Task: estimate the DFT-r2SCAN result for Ca8Rh (Fm-3m) (remark: doubtful).
Answer: DOS within ~0.2 eV of E_F 0.740 states/eV per atom

Task: estimate the SG4 result for the (11-20) surface of BaCu (R-3m) (4.4 Å film).
Answer: DOS within ~0.2 eV of E_F 0.592 states/eV per atom

Task: estimate the DFT (LDA) result for Pd3Fe (R-3m).
Answer: DOS within ~0.2 eV of E_F 0.993 states/eV per atom, ⟨v_F⟩ 3.512 10⁵ m/s, degree of spin polarisation around E_F -27.88 % and largest atomic spin magnetic moment 3.052 μB
In experiments on Pd3Fe (Cu3Au type, Pm-3m), the ordered moment is 2.86 μB (for Fe).

Q: What does HISS give for the (10-10) surface of SrPd2In (P63/mmc) (11.9 Å film)?
A: The DOS within ~0.2 eV of E_F is 0.382 states/eV per atom.

Q: What does DFT-PBEsol give for Pt2CoFe (Cm)?
A: The DOS within ~0.2 eV of E_F is 0.899 states/eV per atom, the ⟨v_F⟩ is 3.226 10⁵ m/s, the degree of spin polarisation around E_F is -55.60 %, the isotropic shear modulus μ (Hill approximation) is 83.55 GPa, the Hill Young's modulus E_H is 224.7 GPa and the largest atomic spin magnetic moment is 2.914 μB.

Q: What does DFT-HSE06 give for the In3Pd2Mg2(100) surface (C2/m) (thickness t = 9.1 Å)?
A: The DOS within ~0.2 eV of E_F is 0.298 states/eV per atom.

Task: estimate the HISS result for the AuCa6Sb2(10-10) surface (P-62m) (thickness t = 21.3 Å) (remark: doubtful: the k-mesh, or the interpolation on it, may be too coarse).
Answer: DOS within ~0.2 eV of E_F 0.173 states/eV per atom

Q: What does TM give for the AlCu2Pd(110) surface (F-43m) (thickness t = 6.3 Å) (remark: doubtful)?
A: The DOS within ~0.2 eV of E_F is 0.450 states/eV per atom.

Task: estimate the DFT-HSE06 result for the (110) surface of Sc5CoNi4 (P4/mmm) (8.8 Å film).
Answer: DOS within ~0.2 eV of E_F 0.376 states/eV per atom, degree of spin polarisation around E_F 24.66 % and largest atomic spin magnetic moment 1.607 μB

Q: What does optPBE-vdW give for the AuCuO2(10-10) surface (P63/mmc) (thickness t = 10.3 Å)?
A: The DOS within ~0.2 eV of E_F is 0.544 states/eV per atom and the largest atomic spin magnetic moment is 0.000 μB.

Q: What does AM05 give for the PtCoFe(11-20) surface (P-6m2) (thickness t = 8.2 Å)?
A: The DOS within ~0.2 eV of E_F is 0.803 states/eV per atom, the degree of spin polarisation around E_F is -61.69 % and the largest atomic spin magnetic moment is 3.023 μB.

Q: What does HSE12 give for a (010) film of Al2GaNiPd2Hf3 (film thickness ca. 12 Å, Miller–Bravais indices {10-10} in the hexagonal parent, Pt substitution at the outermost Pd positions)?
A: The DOS within ~0.2 eV of E_F is 0.321 states/eV per atom.

Task: estimate the r2SCAN+SOC result for the In3Au2PtY3(10-10) surface (P-62m) (thickness t = 19.9 Å) (remark: doubtful).
Answer: DOS within ~0.2 eV of E_F 0.559 states/eV per atom

Task: estimate the DFT-PBEsol result for the (010) surface of TaNbMoP3 (Cm) (6.5 Å film).
Answer: DOS within ~0.2 eV of E_F 0.744 states/eV per atom

Q: What does BEEF-vdW give for the Ta3Zr2Ge4(010) surface (P21/c) (thickness t = 13.9 Å)?
A: The DOS within ~0.2 eV of E_F is 0.486 states/eV per atom.

Q: What does DFT-r2SCAN give for the niobium(001) surface (Cccm) (thickness t = 14.4 Å)?
A: The DOS within ~0.2 eV of E_F is 1.097 states/eV per atom.